1. Sn-doped Rh Σ5 (310)[001] symmetric tilt grain boundary (fcc), solute concentration at the boundary of 1 atom/0.91 nm²: r²SCAN (remark: not checked against measurements) FS segregation energy with the solute staying at the site exposed by cleavage, substitutional site in bulk Rh as zero (negative = bound) -1.40 eV
2. Cl at the coincidence interface of Rh(111) with Ti-terminated TiN(111), one solute atom per 1.00 nm², matched at 16:13 surface cells, rotated by 13.9°, TiN strained by -0.4% and -0.4%: r²SCAN (remark: not checked against measurements; an idealized interface, with no sites tried inside the TiN; the conductor would break within itself first) free-surface segregation energy of a substitutional solute in rhodium, segregated to the Rh fracture surface (negative if bound) -4.99 eV